freestanding HfO₂ membrane with (001) faces and 6 cation layers, derived from the tetragonal P42/nmc polymorph, 3.6 × 3.6 × 5.2 Å cell setting, +3% equibiaxial strain, adsorbate-free by r²SCAN+rVV10 (remark: not checked against measurements; it may have no barrier to the lower form; only metastable) -> tensile surface stress along the 5.19 Å in-plane lattice vector (compression negative) -5.73 N/m, surface stress perpendicular to the 5.19 Å cell edge (tensile positive) -5.70 N/m, magnitude of the surface shear stress along the 5.19 Å cell edge 2.35 N/m